Calculated properties

Fe2Zn (P-3m1)
functional: r2SCAN
density: 8.12 g/cm³
energy above competing phases: 46 meV/atom
cohesive energy: 3.57 eV/atom
states at Fermi level: 0.53 per eV per atom

Sr$_2$V$_3$O$_9$ (#9)
functional: r2SCAN
density: 4.23 g/cm³
energy above competing phases: -3 meV/atom
cohesive energy: 6.04 eV/atom